Calculations on P21/c Hf₀.₅Zr₀.₅O₂ (polar-phase (011) in-plane lattice, ε∥ = -2%, this phase in its lowest-energy epitaxial orientation, single quasirandom Hf₁₆Zr₁₆O₆₄ supercell) with r2SCAN+rVV10 yield a mean bond length of Zr of 2.140 Å.